Calculated properties

Formula  Symmetry  Case  Method  Remark  Result
CH3C(CH)(CH3)NH2(ads) on W(110)  -  -  rev-vdW-DF2  -  sum of net atomic Bader charges over the adsorbate -0.77 e; work-function difference between the surface with and without the adsorbate, one adsorbate per 1.14 nm² -1.00 eV; highest harmonic vibrational frequency of the adsorbate 3397 1/cm
TiSi2  Cmcm  interstitial N (N_i), in equilibrium with NH3 and H2 at 1 bar each, compound phases excluded  PBEsol on rescaled r²SCAN geometries  not checked against measurements  log₁₀ solubility of N (N/host atomic ratio) at 100 °C -24.6; log₁₀ solubility of N (N/host atomic ratio) at 400 °C -13.4; log₁₀ solubility of N (N/host atomic ratio) at 800 °C -7.9
Ge(100)-(2×1):Cl with one Cl per dimer Ge atom  -  recoil ejection of Ge from the surface, kick along the outward normal to Ge, 4 Ge-Ge bonds to the surface, 3.28 Å below the highest atom, 1.28 nm² cell at 0 K  r²SCAN+rVV10 on r²SCAN geometries  the same calculation in r2SCAN missed its lab check on differences between elements' cohesive energies  single-point removal energy of neutral Ge with no geometry optimization 7.41 eV
NiSi  Pnma  Ge-O pair (Ge on Si's site and O off-centre on a vacant Ni site), MnP type structure, 96-site supercell, 4.56 Å apart, on lattice sites 3.48 Å apart, sharing no host neighbours, O beside 3 Si  PBEsol on rescaled r²SCAN geometries  not checked against measurements; may include binding to the vacancy beside O  binding energy (positive for attraction) -0.018 eV
gas-phase oxidative addition WCp2 + PH3 → WH(PH2)Cp2  -  -  PBE0-D3(BJ)//ωB97X-D3(BJ)  the same calculation in ωB97M-V missed its lab check on transition metals' reaction enthalpies; strong spin-orbit coupling is left out  298 K reaction enthalpy -172.4 kJ/mol
4H-SiC  P63mc  Sc on Si's site next to a vacancy of C, on the hexagonal site of C and the quasi-cubic site of Si, net spin 1 μB at charge 0 and 0 μB at charge -1  DD-r²SCAN  the spin is unsure  (0/−) level relative to the valence band maximum 2.24 eV; (0/−) level's depth below the conduction band minimum 1.26 eV
reaction HfCp2Cl2* → HfCpCl2* + (Cp)* on Si-terminated HfSi(210) (axes b < c < a)  -  -  harmonic transition-state theory on RPBE//rev-vdW-DF2  DFT didn't follow the whole path  log10 kf(200 °C) in s⁻¹ 2.9; log10 kf(300 °C) in s⁻¹ 4.7; log10 kf(400 °C) in s⁻¹ 5.9; common logarithm of the rate constant of the back reaction in s⁻¹ per site, at 300 °C and unit coverages -2.2; log₁₀ of the surface reaction probability per collision from the gas phase at 300 °C -12.2
ordered Hf0.5Zr0.5O2  Pc  vacancy–H complex (V_O–H_i), on the O sublattice with 2 Hf and 1 Zr neighbours, average bond length 2.11 Å, total magnetization 0 μB for q = +3 and 1 μB for q = +2  r2SCAN  one charge is never the lowest (negative U); the pair isn't bound at some charges; such barriers missed their lab check, and real ones can be far lower  Marcus barrier height for electron trapping at the defect with charge +3 0.05 eV
antipolar Pbca phase of HfO2 with Sr and Ta substituted on 3.12% and 6.25% of the cation sites, respectively  -  σ = 0, single SQS configuration, Hf29Ta2SrO64  PBEsol  not checked against measurements  energy relative to the polar orthorhombic Pca2_1 phase -16.8 meV per formula unit
InGaZnO4  P2/m  substitutional Rh impurity at the Ga site (Rh_Ga), Ga and Zn ordered in rows, charge -1, spin 1/2, about Cs symmetry, nucleus: Ga with 5 O at 1.87 to 2.15 Å, 5.51 Å from the atom with the most spin  r²SCAN on HSE06 geometries  rough, as it's sensitive to the k-mesh; the isotropic part lacks core polarization; in a test radical the isotropic part was over 25% off the all-electron value  gallium-69 contact hyperfine constant 8.60 MHz; Ga-69 dipolar hyperfine constant A_dip (A∥ = A_iso + 2A_dip) 0.56 MHz
perovskite-phase BaTiO3  -  (001) layer strained to match the LaNiO3 lattice in plane, P4mm symmetry, referred to pseudocubic axes a ≤ b  LDA  the same calculation in PBEsol on the r2SCAN+rVV10 structure missed its lab check  optical dielectric constant along the a axis 6.06; high-frequency dielectric constant along b 6.06; ε^∞_cc 5.07
adsorbate-free Ru(0001)  -  reacted Ru(EtCp)2 (rearranged), surface coverage 0.99 nm⁻²  r²SCAN on r²SCAN+rVV10 geometries  other products may be lower  surface work function in the presence of the adsorbate 3.54 eV
w-AlN  -  B–O complex (B_Al–O_N), defect charge 0, Cs point symmetry  HSE06 at r²SCAN's lattice  -  average B–N bond length over 3 bonds to the defect B 1.595 angstrom; average O–Al bond length over 3 bonds to the defect O 1.825 angstrom
OH-terminated α-Al2O3(0001) with 15.3 bridging OH nm⁻²  -  band of the O-H stretch of hydrogen-bonded OH bonded to two Al and Zn (the higher in wavenumber of 2 such; one mode per cell) at the reacting site after the step O-SiMe3* + ZnEt2 → O-ZnEt* + SiMe3Et (earlier: SiMe3(NMe2) binds at O-H and loses NMe2 as HNMe2), cell covering 1.4 square nanometres  r²SCAN+rVV10  not checked against measurements; the product may have lower forms  infrared band strength per cell for out-of-plane polarisation 0.6 km/mol
transition state of the gas-phase protolysis Pt(MeCp)(CH3)2F + HF → Pt(MeCp)(CH3)F2 + CH4  -  singlet reaction channel  ωB97X-D3(BJ)  -  length of the developing hydrogen–carbon bond 1.27 angstrom; MBO(H···C) for the bond being formed 0.51
N(CH3)2 adlayer on the Al-terminated Ni2Al3(10-11) surface  -  1.21 nm² of surface per periodic cell  RPBE//rev-vdW-DF2  not checked against measurements  average formation energy per adsorbate at a coverage of 0.8 nm⁻², relative to gas-phase CH4, NH3 and H2 1.29 eV; average formation energy per adsorbate at a coverage of 1.7 nm⁻², relative to gas-phase CH4, NH3 and H2 1.24 eV; average formation energy per adsorbate at a coverage of 2.5 nm⁻², relative to gas-phase CH4, NH3 and H2 1.48 eV; average formation energy per adsorbate at a coverage of 3.3 nm⁻², relative to gas-phase CH4, NH3 and H2 1.68 eV; average formation energy per adsorbate at a coverage of 4.1 nm⁻², relative to gas-phase CH4, NH3 and H2 1.87 eV; average formation energy per adsorbate at a coverage of 5.0 nm⁻², relative to gas-phase CH4, NH3 and H2 2.17 eV